First-principles data

## MnFeSi₄ (space group I422)
GGA-PBEsol results
ΔHf: -0.38 eV per atom